At the r2SCAN level, layered hexagonal phase of AlN with a gadolinium cation fraction of 33.3%, constrained to stay flat (pinned to the wurtzite polymorph's (0001) surface mesh, biaxial in-plane strain of -1%, cation disorder from a single Al$_{32}$Gd$_{16}$N$_{48}$ SQS) (remark: not checked against measurements) shows a lattice constant a of 3.322 Å and a lattice constant c of 5.295 Å.
According to HSE06-D3(BJ)//r2SCAN+rVV10, bis(cyclopentadienyl)ruthenium adsorbed on a full inhibitor layer of bis(dimethylamino)dimethylsilane (bound by SiMe2(NMe2)2 + H* → SiC4H12N* + C2H7N; 2.1 per nm²), less one molecule per cell, on amorphous SiO2 with 4.1 OH per nm² (1.45 nm² cell) (remark: not checked against measurements; one patch of a glass that a learned potential made; the reference layer relaxed to a lower form; the slab has a lower form) has a molecular adsorption energy (negative if bound) of -0.80 eV.
According to r2SCAN ΔSCF on HSE06 geometries, a Hf atom (bonded to 6 O at 1.94 to 2.58 Å; 2.3 Å from the defect's centre; 1.0 Å into the monoclinic HfO2 from the interface) at an O vacancy (charge 0; 2.6 Å into the monoclinic HfO2 from the interface) in a stack of m-HfO$_2$(001)/a-SiO$_2$ heterostructure (remark: atoms' shifts narrowly missed their lab check; one small model of the interface; the frozen core made Hf's shifts 21% too large in test molecules) has a core-level Hf 4f binding-energy shift (relative to the mean line inside the monoclinic HfO2 without the defect) of -0.61 eV.
At the rev-vdW-DF2 level, the reaction Mo((CH3)3CN)2(N(CH3)2)2* → Mo((CH3)3CN)(N(CH3)2)2* + (CH3)3CN* on Mo(110) shows a Mo-N distance in the transition state (breaking bond) of 3.68 Å, a magnitude of the transition state's imaginary frequency (rigid slab) of 97 cm-1, a net Bader charge on the adsorbate in the transition state of -1.66 e and a zero-point correction to the forward barrier of -0.02 eV.
At the RPBE on rescaled r2SCAN geometries level, a suspended (111)-oriented film, 0.74 nm in thickness, of NiAl [Pm$\bar{3}$m] (9 atomic planes thick, aluminum outermost on each side) (remark: this method missed its lab check on elements' work functions) shows a work function of 4.26 eV.
According to HSE06 ΔSCF on r2SCAN geometries, the C$_\text{N}$–Ge$_\text{Si}$ pair in β-Si$_3$N$_4$ (charge -1, on the N site with 3 Si at 1.73 to 1.74 Å, atom: Ge with 1 C at 1.80 Å and 3 N at 1.85 Å, part of the defect) (remark: such values missed their lab check) has a core-level Ge 2p binding-energy shift (relative to Ge on Si's site at charge 0) of -1.45 eV.
According to RPBE on r2SCAN geometries, Ta on Ru's site in amorphous Ru50Ta50 (mean over sites) (remark: not checked against measurements; a learned potential made the glass; only 2 sites gave a value) has a substitution energy (against bulk Ta and bulk Ru) of 0.43 eV.
According to optB88-vdW//r2SCAN+rVV10, the reaction C3H9OSi* + H2O → C3H10OSi + OH* at a full inhibitor layer of (dimethylamino)trimethylsilane (bound by SiMe3(NMe2) + H* → SiC3H9* + C2H7N; 3.0 per nm²) on monoclinic ZrO$_2$($\bar{1}$11), hydroxylated (4.5 bridging OH per nm²) (A = 1.33 nm² per cell) (remark: r2SCAN+rVV10 missed its lab check on layers' densities and losses) has a reaction energy (from the separated reactants to the adsorbed products) of -0.05 eV, a reaction energy (from the separated reactants to the separated products) of 0.83 eV and a desorption energy of the gaseous product of 0.88 eV.
According to PBE0-D3(BJ)//ωB97X-D3(BJ), the gas-phase dissociative electron attachment e⁻ + Sn(nBu)Cl2 → SnCl2 + nBu⁻ (remark: not checked against measurements) has a thermochemical threshold energy at 0 K of 1.08 eV.
According to r2SCAN+rVV10, the etch step HCl(g) → Cl (on 1 Ga) + H (on 1 OH) (HCl splitting its H-Cl bond, starting over Ga and O) on hydroxylated β-Ga2O3(010), with 5.8 terminal OH and 5.8 bridging OH per nm² (simulation cell of 1.37 nm²) (remark: charges from the smooth valence density) has a total Bader charge of the atoms that came from the gas (with the products adsorbed) of 0.02 e.
At the B3LYP-D4/C-PCM level, the second intermediate in the aqueous cleavage of the Si-O bond of SiF3-OSiF3 (a cluster model of SiO2) by acid hydrolysis with H3O⁺ (3 further explicit waters, etchant at 1 mol/L, associative path; at this point: adduct) shows a Si-O distance (bond to the leaving group) of 1.670 Å.
According to RPBE//rev-vdW-DF2, the reaction Ru(acac)2(CO)2* → Ru(acac)(CO)2* + acac* on Ru(0001) precovered with 1.3 acac per nm² (1.59 nm² cell, acac: acetylacetonate) (remark: the barrier may be too high, as the path starts above the reactants' lowest state; the saddle is mainly another motion than the bond's breaking; the reactant is unbound in this method, so this means little) has an activation barrier from the adsorbed reactant of 0.68 eV.
At the r2SCAN level, an In atom (neighbours O at 2.04, 2.09 and 2.19 Å; nearest metal In at 3.19 Å; 2.46 Å from the defect) with the most spin in its sphere at an O vacancy holding one H (charge 0; as H on metal; the missing O was bonded to 3 In; nearest metals In at 2.1 Å, In at 2.5 Å, In at 2.5 Å, In at 3.3 Å and In at 3.6 Å) in non-crystalline In$_2$O$_3$ (remark: not checked against measurements; a learned potential made the glass; it may ionize in a larger cell; this method's Ga and In couplings were 30 to 70% too small in two measured radicals; the isotropic part lacks core polarization; this form is never the stable one in HSE06) shows an isotropic ¹¹⁵In hyperfine coupling of 4996 MHz, a principal ¹¹⁵In hyperfine value (smallest in size) of 4900 MHz, a principal ¹¹⁵In hyperfine value (middle in size) of 4903 MHz and a principal ¹¹⁵In hyperfine value (largest in size) of 5185 MHz.
At the r2SCAN level, a substitutional tellurium impurity at the Σ5 (310)[001] symmetric tilt grain boundary in face-centered cubic copper (one Te atom per 0.20 nm² of GB area, tension normal to the GB at 0 K, lateral lattice parameters fixed, 40-site bicrystal, minimum width 3.6 Å, GB spacing 12 Å) (remark: not checked against measurements) shows a change in the ideal tensile strength from the clean boundary's of -41.7 %.
At the ωB97M-V//r2SCAN+rVV10 level, the reaction [C2H5O]* + Mo(NtBu)2(NMe2)2 → NMe2* + [C2H5O]Mo(NtBu)2(NMe2) (Mo(NtBu)2(NMe2)2 = bis(tert-butylimido)bis(dimethylamido)molybdenum) at a full inhibitor layer of ethanol (bound by EtOH + OH* → C2H5O* + H2O; 5.4 per nm²), less one molecule per cell, on a-Al$_2$O$_3$ (7.2 OH/nm²) (A = 1.11 nm² per cell) (remark: not checked against measurements; one patch of a glass that a learned potential made; the slab has a lower form) shows a reaction energy (from the separated reactants to the separated products) of 0.40 eV.
According to r2SCAN-D4//ωB97X-D3(BJ), the gas-phase reaction Ru(C2H5)Cp(CO)2 + Si(NH2)4 → Ru(NH2)Cp(CO)2 + Si(NH2)3(CH2CH3) (second reactant: a molecular model of an amino group; surface modeled: silicon nitride) (remark: not checked against measurements) has a reaction enthalpy at 298 K of 99.2 kJ/mol.
According to LAK on r2SCAN geometries, an O atom (bonded to 3 In; to 4 In without the defect; 2.85 Å from the defect) at an O vacancy (charge +2; the missing O was bonded to 4 In; nearest metals In at 2.4 Å, In at 2.5 Å, In at 2.6 Å, In at 3.1 Å and In at 3.2 Å) in a-InGaO (In:Ga = 3:1) (remark: such values missed their lab check; a learned potential made the glass; includes a lasting rearrangement of the glass) has a quadrupole coupling C_Q of ¹⁷O of 4.97 MHz.
At the LC-ωPBE-D3(BJ)/SMD//B3LYP-D4 level, the wet-etch reaction in which aqueous HF$_2$⁻ breaks the Si-Si bond of silicon modeled as a Si(SiH$_3$)$_2$(OH)-SiH$_3$ cluster (with 4 extra explicit water molecules and 1 M etchant, via an associative route) (remark: this method missed its lab check) shows a Gibbs energy barrier at 25 °C (largest rise from the reactants or any minimum reached first) of 91.4 kJ/mol and a log10 of the Eyring rate per bond in s⁻¹ (25 °C, 1 mol/L of etchant) of -3.2.
At the ωB97X-D3(BJ) level, gaseous SbFBr2 (name: dibromofluoroantimony) shows a Hirshfeld charge on the Sb atom of 0.52 e, a Hirshfeld charge on the F atom of -0.25 e and a Hirshfeld charge on each Br atom of -0.13 e.
According to PBEsol, zinc- and tantalum-codoped wurtzite AlN, with 16.7% and 8.33% of cation sites occupied, respectively (σ = 0, Al$_{36}$Zn$_8$Ta$_4$N$_{48}$ SQS (one configuration), homogeneous P reversal, wurtzite → h-BN-like → inverted wurtzite) (remark: the same calculation in r2SCAN+rVV10 missed its lab check; real films switch at far lower fields) has an intrinsic coercive field from the path's steepest slope (forward) of 22.3 MV/cm and an intrinsic coercive field from the path's steepest slope (backward) of 21.9 MV/cm.
At the HSE06-D3(BJ)//r2SCAN+rVV10 level, bis(ethylcyclopentadienyl)ruthenium adsorbed on a full inhibitor layer of aniline (bound by aniline + OH* → C6H6N* + H2O; 4.2 per nm²), less one molecule per cell, on a-HfO$_2$ (6.7 OH/nm²) (A = 1.19 nm² per cell) (remark: not checked against measurements; one patch of a glass that a learned potential made) shows a molecular adsorption energy (negative if bound) of -0.87 eV.
At the PBEsol on r2SCAN geometries level, interstitially incorporated Ti in amorphous W$_{36}$Si$_{14}$N$_{50}$ (starting positions at the largest voids, after relaxation, mean over sites) (remark: the same calculation in r2SCAN missed its lab check; a learned potential made the glass; some hops don't start from their lowest state; the glass settled further at some sites; other atoms move most in some hops; single hops understate the barrier to diffusion) shows a barrier of the easiest single hop of 1.42 eV and a solution energy at the easiest hop's saddle (against bulk Ti) of -0.99 eV.
According to RPBE, a single Cu adatom on two layers of pseudomorphic Ta on W(110) (remark: the same calculation in r2SCAN+rVV10 missed its lab check on metal adatoms; the added element's arrangement is assumed) has an adsorption energy from the free atom (negative if bound) of -3.280 eV.
According to r2SCAN+rVV10, HfO$_2$:Sn (6.25 cat%) in the monoclinic P21/c phase (epitaxial constraint: polar phase (111), biaxial strain 0%, orientation of lowest energy for this phase, 1 SQS, Hf$_{30}$Sn$_2$O$_{64}$) (remark: the monoclinic phase is strongly distorted) has a mean Bader charge of Sn of 2.60 e, a mean Bader charge of Hf of 2.73 e and a mean Bader charge of O of -1.36 e.